Simulation summary

HgAl$_{2}$Te$_{4}$ in I-4 / GGA-PBEsol / elastic stiffness constant C$_{13}$: 25.02 GPa / elastic stiffness constant C$_{33}$: 45.72 GPa / elastic stiffness constant C$_{44}$: 25.13 GPa / Poisson's ratio from the Hill-averaged bulk and shear moduli: 0.260 / longitudinal sound velocity v$_{l}$ (polycrystalline): 3.059 km/s / shear sound speed (polycrystalline): 1.742 km/s
MoSi2-type Ti$_{2}$Pd / r²SCAN / elastic stiffness constant C$_{13}$: 126.1 GPa / elastic stiffness constant C$_{33}$: 186.8 GPa / elastic stiffness constant C$_{44}$: 88.94 GPa / Poisson's ratio from the Hill-averaged bulk and shear moduli: 0.307 / longitudinal sound velocity v$_{l}$ (polycrystalline): 5.883 km/s / shear sound speed (polycrystalline): 3.102 km/s
HgMgS$_{2}$ in P3m1 / GGA-PBEsol / elastic stiffness constant C$_{13}$: 42.45 GPa / elastic stiffness constant C$_{33}$: 88.84 GPa / elastic stiffness constant C$_{44}$: 13.73 GPa / Poisson's ratio from the Hill-averaged bulk and shear moduli: 0.374 / longitudinal sound velocity v$_{l}$ (polycrystalline): 4.004 km/s / shear sound speed (polycrystalline): 1.797 km/s
Tl$_{2}$PbGeBr$_{6}$ in R3 / GGA-PBEsol / elastic stiffness constant C$_{13}$: 19.81 GPa / elastic stiffness constant C$_{33}$: 23.37 GPa / elastic stiffness constant C$_{44}$: 10.40 GPa / Poisson's ratio from the Hill-averaged bulk and shear moduli: 0.379 / longitudinal sound velocity v$_{l}$ (polycrystalline): 2.346 km/s / shear sound speed (polycrystalline): 1.035 km/s
KCsLi2S2 in P4mm / GGA-PBEsol / elastic stiffness constant C$_{13}$: 14.69 GPa / elastic stiffness constant C$_{33}$: 25.03 GPa / elastic stiffness constant C$_{44}$: 9.59 GPa / Poisson's ratio from the Hill-averaged bulk and shear moduli: 0.245 / longitudinal sound velocity v$_{l}$ (polycrystalline): 3.705 km/s / shear sound speed (polycrystalline): 2.154 km/s
Sc$_{2}$ZnGa in P4/mmm / SG4 / elastic stiffness constant C$_{13}$: 70.74 GPa / elastic stiffness constant C$_{33}$: 113.5 GPa / elastic stiffness constant C$_{44}$: 82.93 GPa / Poisson's ratio from the Hill-averaged bulk and shear moduli: 0.259 / longitudinal sound velocity v$_{l}$ (polycrystalline): 5.400 km/s / shear sound speed (polycrystalline): 3.079 km/s
K5AuO2Te in P4/mmm / GGA-PBEsol / elastic stiffness constant C$_{13}$: 14.79 GPa / elastic stiffness constant C$_{33}$: 59.73 GPa / elastic stiffness constant C$_{44}$: 7.89 GPa / Poisson's ratio from the Hill-averaged bulk and shear moduli: 0.294 / longitudinal sound velocity v$_{l}$ (polycrystalline): 3.409 km/s / shear sound speed (polycrystalline): 1.841 km/s
PdRhIn$_{2}$ in P4/mmm / GGA-PBEsol / elastic stiffness constant C$_{13}$: 148.3 GPa / elastic stiffness constant C$_{33}$: 167.1 GPa / elastic stiffness constant C$_{44}$: 73.34 GPa / orientationally averaged unscreened plasma frequency: 5.820 eV / unscreened plasma energy in the basal plane: 5.232 eV / bare c-axis plasma frequency ω$_{p}$,c: 6.845 eV
BeCd$_{3}$Se$_{4}$ in I-42m / GGA-PBEsol / elastic stiffness constant C$_{13}$: 49.00 GPa / elastic stiffness constant C$_{33}$: 74.15 GPa / elastic stiffness constant C$_{44}$: 28.67 GPa / Poisson's ratio from the Hill-averaged bulk and shear moduli: 0.337 / longitudinal sound velocity v$_{l}$ (polycrystalline): 3.934 km/s / shear sound speed (polycrystalline): 1.950 km/s
WNiCu$_{2}$ in P4mm / GGA-PBEsol / elastic stiffness constant C$_{13}$: 174.8 GPa / elastic stiffness constant C$_{33}$: 257.7 GPa / elastic stiffness constant C$_{44}$: 136.6 GPa / Poisson's ratio from the Hill-averaged bulk and shear moduli: 0.319 / longitudinal sound velocity v$_{l}$ (polycrystalline): 5.152 km/s / shear sound speed (polycrystalline): 2.655 km/s
KPS$_{2}$ in P-3m1 / LDA / elastic stiffness constant C$_{13}$: 33.19 GPa / elastic stiffness constant C$_{33}$: 109.0 GPa / elastic stiffness constant C$_{44}$: 34.22 GPa / Poisson's ratio from the Hill-averaged bulk and shear moduli: 0.240 / longitudinal sound velocity v$_{l}$ (polycrystalline): 6.181 km/s / shear sound speed (polycrystalline): 3.616 km/s
CsLaSSe in R3m / GGA-PBEsol / elastic stiffness constant C$_{13}$: 23.55 GPa / elastic stiffness constant C$_{33}$: 63.34 GPa / elastic stiffness constant C$_{44}$: 20.52 GPa / Poisson's ratio from the Hill-averaged bulk and shear moduli: 0.270 / longitudinal sound velocity v$_{l}$ (polycrystalline): 3.673 km/s / shear sound speed (polycrystalline): 2.061 km/s
TaRh$_{2}$Zn in P4/mmm / GGA-PBEsol / elastic stiffness constant C$_{13}$: 200.5 GPa / elastic stiffness constant C$_{33}$: 250.3 GPa / elastic stiffness constant C$_{44}$: 102.7 GPa / orientationally averaged unscreened plasma frequency: 6.091 eV / unscreened plasma energy in the basal plane: 5.903 eV / bare c-axis plasma frequency ω$_{p}$,c: 6.451 eV
MoPt$_{2}$Au in P4/mmm / GGA-PBEsol / elastic stiffness constant C$_{13}$: 196.9 GPa / elastic stiffness constant C$_{33}$: 330.1 GPa / elastic stiffness constant C$_{44}$: 80.44 GPa / Poisson's ratio from the Hill-averaged bulk and shear moduli: 0.343 / longitudinal sound velocity v$_{l}$ (polycrystalline): 4.444 km/s / shear sound speed (polycrystalline): 2.172 km/s
ZrAl$_{2}$Si in I4/mmm / HSE06 / elastic stiffness constant C$_{13}$: 46.15 GPa / elastic stiffness constant C$_{33}$: 224.0 GPa / elastic stiffness constant C$_{44}$: 74.71 GPa / Poisson's ratio from the Hill-averaged bulk and shear moduli: 0.215 / longitudinal sound velocity v$_{l}$ (polycrystalline): 7.315 km/s / shear sound speed (polycrystalline): 4.406 km/s
NbGaF6 in P312 / r²SCAN (remark: doubtful: it relaxed to a cell whose proportions differ from the given one's by over 8%) / elastic stiffness constant C$_{13}$: 13.10 GPa / elastic stiffness constant C$_{33}$: 31.53 GPa / elastic stiffness constant C$_{44}$: 7.90 GPa / Poisson's ratio from the Hill-averaged bulk and shear moduli: 0.369 / longitudinal sound velocity v$_{l}$ (polycrystalline): 2.212 km/s / shear sound speed (polycrystalline): 1.009 km/s
Ti2Pt2GePb in R3m / GGA-PBEsol / elastic stiffness constant C$_{13}$: 105.8 GPa / elastic stiffness constant C$_{33}$: 230.7 GPa / elastic stiffness constant C$_{44}$: 51.27 GPa / Poisson's ratio from the Hill-averaged bulk and shear moduli: 0.336 / longitudinal sound velocity v$_{l}$ (polycrystalline): 4.439 km/s / shear sound speed (polycrystalline): 2.208 km/s
PbSc$_{2}$SnO$_{6}$ in R3 / GGA-PBEsol / elastic stiffness constant C$_{13}$: 93.92 GPa / elastic stiffness constant C$_{33}$: 195.6 GPa / elastic stiffness constant C$_{44}$: 55.26 GPa / Poisson's ratio from the Hill-averaged bulk and shear moduli: 0.322 / longitudinal sound velocity v$_{l}$ (polycrystalline): 5.854 km/s / shear sound speed (polycrystalline): 3.002 km/s
CsRb$_{2}$Br$_{3}$ in P-3m1 / N12 / elastic stiffness constant C$_{13}$: 8.36 GPa / elastic stiffness constant C$_{33}$: 17.17 GPa / elastic stiffness constant C$_{44}$: 8.49 GPa / Poisson's ratio from the Hill-averaged bulk and shear moduli: 0.269 / longitudinal sound velocity v$_{l}$ (polycrystalline): 2.372 km/s / shear sound speed (polycrystalline): 1.334 km/s
CsLuSeTe in R3m / GGA-PBEsol / elastic stiffness constant C$_{13}$: 19.28 GPa / elastic stiffness constant C$_{33}$: 73.17 GPa / elastic stiffness constant C$_{44}$: 18.21 GPa / Poisson's ratio from the Hill-averaged bulk and shear moduli: 0.260 / longitudinal sound velocity v$_{l}$ (polycrystalline): 3.064 km/s / shear sound speed (polycrystalline): 1.744 km/s
NaK$_{2}$I$_{3}$ in P-3m1 / vdW-DF2 / elastic stiffness constant C$_{13}$: 10.69 GPa / elastic stiffness constant C$_{33}$: 21.26 GPa / elastic stiffness constant C$_{44}$: 10.24 GPa / Poisson's ratio from the Hill-averaged bulk and shear moduli: 0.285 / longitudinal sound velocity v$_{l}$ (polycrystalline): 2.711 km/s / shear sound speed (polycrystalline): 1.487 km/s
Rb2CdGeSe4 in I-42m / GGA-PBEsol / elastic stiffness constant C$_{13}$: 8.89 GPa / elastic stiffness constant C$_{33}$: 69.62 GPa / elastic stiffness constant C$_{44}$: 7.62 GPa / Poisson's ratio from the Hill-averaged bulk and shear moduli: 0.288 / longitudinal sound velocity v$_{l}$ (polycrystalline): 2.752 km/s / shear sound speed (polycrystalline): 1.502 km/s
CaSrF$_{2}$ in R-3m / HSE06 / elastic stiffness constant C$_{13}$: 26.19 GPa / elastic stiffness constant C$_{33}$: 68.10 GPa / elastic stiffness constant C$_{44}$: 21.10 GPa / Poisson's ratio from the Hill-averaged bulk and shear moduli: 0.335 / longitudinal sound velocity v$_{l}$ (polycrystalline): 4.473 km/s / shear sound speed (polycrystalline): 2.227 km/s
LiMg2GaS4 in I-42m / GGA-PBEsol / elastic stiffness constant C$_{13}$: 45.69 GPa / elastic stiffness constant C$_{33}$: 64.94 GPa / elastic stiffness constant C$_{44}$: 29.81 GPa / Poisson's ratio from the Hill-averaged bulk and shear moduli: 0.333 / longitudinal sound velocity v$_{l}$ (polycrystalline): 5.567 km/s / shear sound speed (polycrystalline): 2.784 km/s